Computed values

α-quartz SiO2(0001) with 9.7 F per nm², recoil ejection of F from the surface, kick along the outward normal to the F atom, which has 1 F-Si bond to the surface and is outermost, 1.44 nm² cell at 0 K | r²SCAN+rVV10 on r²SCAN geometries (remark: not checked against measurements) | frozen-atom removal energy (to take neutral F far away with every atom frozen): 7.05 eV
initially bare Si(100), with buckled dimers (p(2×2)), then modified (added F: 1.7 per nm²), recoil ejection of SiF from the surface, kick along the outward normal to the group SiF as a whole, which has 3 Si-Si bonds to the surface and whose Si lies 1.51 Å below the highest atom, 1.18 nm² cell at 0 K | r²SCAN+rVV10 on r²SCAN geometries (remark: the same calculation in r2SCAN missed its lab check on differences between elements' cohesive energies) | frozen-atom removal energy (to take neutral SiF far away with every atom frozen): 6.19 eV